Calculated properties

Task: estimate the DFT (r2SCAN) result for CaLaIn$_{2}$ (space group P4/mmm, #123).
Answer: per-atom electron population of the occupied La(5d) states 2.3, La 5d-band center vs. E$_{F}$ (occupied states) -1.87 eV, per-atom electron population of the occupied La(4f) states 0.1, La 4f-band center vs. E$_{F}$ (occupied states) -0.92 eV, per-atom electron population of the occupied In(5s) states 1.4 and In 5s-band center vs. E$_{F}$ (occupied states) -5.34 eV

Task: estimate the DFT (r2SCAN) result for Ca2NiPt3Ge4 (space group P-4m2).
Answer: per-atom electron population of the occupied Ge(4p) states 3.1 and Ge 4p-band center vs. E$_{F}$ (occupied states) -3.80 eV

Task: estimate the DFT (r2SCAN) result for RhIr4 (space group R-3m).
Answer: per-atom electron population of the occupied Rh(4d) states 8.2, Rh 4d-band center vs. E$_{F}$ (occupied states) -3.24 eV, per-atom electron population of the occupied Ir(5d) states 7.8 and Ir 5d-band center vs. E$_{F}$ (occupied states) -3.97 eV

Task: estimate the DFT (r2SCAN) result for LaCuAs$_{2}$ (space group I4/mmm, #139).
Answer: per-atom electron population of the occupied La(5d) states 2.1, per-atom electron population of the occupied La(4f) states 0.2, La 4f-band center vs. E$_{F}$ (occupied states) -1.62 eV, per-atom electron population of the occupied Cu(3d) states 9.7, Cu 3d-band center vs. E$_{F}$ (occupied states) -2.84 eV and per-atom electron population of the occupied As(4s) states 1.6

Task: estimate the DFT (r2SCAN) result for TiGaGe (space group Cmcm, #63).
Answer: per-atom electron population of the occupied Ge(4s) states 1.4, Ge 4s-band center vs. E$_{F}$ (occupied states) -8.78 eV, per-atom electron population of the occupied Ge(4p) states 2.8 and Ge 4p-band center vs. E$_{F}$ (occupied states) -3.62 eV

Q: What does DFT (r2SCAN) give for Ti$_{6}$MoRh$_{5}$ (space group Cmmm, #65)?
A: The per-atom electron population of the occupied Ti(3d) states is 2.8, the Ti 3d-band center vs. E$_{F}$ (occupied states) is -2.74 eV, the per-atom electron population of the occupied Mo(4d) states is 5.6, the Mo 4d-band center vs. E$_{F}$ (occupied states) is -2.27 eV, the per-atom electron population of the occupied Rh(4d) states is 8.3 and the Rh 4d-band center vs. E$_{F}$ (occupied states) is -3.66 eV.

Task: estimate the DFT (r2SCAN) result for Sr$_{2}$Pt$_{2}$Si (space group C2/c, #15).
Answer: per-atom electron population of the occupied Pt(5d) states 9.2, Pt 5d-band center vs. E$_{F}$ (occupied states) -3.62 eV, per-atom electron population of the occupied Si(3p) states 3.3 and Si 3p-band center vs. E$_{F}$ (occupied states) -3.37 eV

Q: What does DFT (r2SCAN) give for ZnGaON (space group Pmc2$_{1}$, #26)?
A: The per-atom electron population of the occupied Zn(3d) states is 10, the DOS-weighted average of E − E$_{VBM}$ over occupied Zn 3d states is -5.55 eV, the per-atom electron population of the occupied Ga(4s) states is 0.7, the DOS-weighted average of E − E$_{VBM}$ over occupied Ga 4s states is -7.54 eV, the per-atom electron population of the occupied Ga(4p) states is 0.9 and the DOS-weighted average of E − E$_{VBM}$ over occupied Ga 4p states is -4.50 eV.

Q: What does DFT (r2SCAN) give for Ca3Al2Si3O12 (space group Ia-3d)?
A: The per-atom electron population of the occupied Al(3p) states is 0.7, the DOS-weighted average of E − E$_{VBM}$ over occupied Al 3p states is -4.18 eV, the per-atom electron population of the occupied Si(3p) states is 0.9, the DOS-weighted average of E − E$_{VBM}$ over occupied Si 3p states is -3.96 eV, the per-atom electron population of the occupied O(2p) states is 5.2 and the DOS-weighted average of E − E$_{VBM}$ over occupied O 2p states is -2.22 eV.

Q: What does r2SCAN+rVV10 give for Na$_{3}$MnNp$_{2}$Se$_{6}$ (space group C2/m, #12)?
A: The per-atom electron population of the occupied Mn(3d) states is 5.3, the DOS-weighted average of E − E$_{VBM}$ over occupied Mn 3d states is -3.38 eV, the per-atom electron population of the occupied Np(6d) states is 2.2, the per-atom electron population of the occupied Np(5f) states is 4.1, the DOS-weighted average of E − E$_{VBM}$ over occupied Np 5f states is -0.93 eV and the per-atom electron population of the occupied Se(4p) states is 4.8.

Task: estimate the DFT (r2SCAN) result for Ba2PdIrO6 (space group I4/m).
Answer: per-atom electron population of the occupied Ba(5p) states 5.9, DOS-weighted average of E − E$_{VBM}$ over occupied Ba 5p states -11.43 eV, per-atom electron population of the occupied Pd(4d) states 8.5, DOS-weighted average of E − E$_{VBM}$ over occupied Pd 4d states -2.38 eV, per-atom electron population of the occupied Ir(5d) states 6.1 and DOS-weighted average of E − E$_{VBM}$ over occupied Ir 5d states -5.14 eV

Q: What does r2SCAN+rVV10 give for C10H14Cl2N4O7P2 (space group C2/c)?
A: The per-atom electron population of the occupied C(2p) states is 2.6, the DOS-weighted average of E − E$_{VBM}$ over occupied C 2p states is -5.62 eV, the per-atom electron population of the occupied H(1s) states is 0.5, the DOS-weighted average of E − E$_{VBM}$ over occupied H 1s states is -7.17 eV, the per-atom electron population of the occupied P(3p) states is 1.1 and the DOS-weighted average of E − E$_{VBM}$ over occupied P 3p states is -6.07 eV.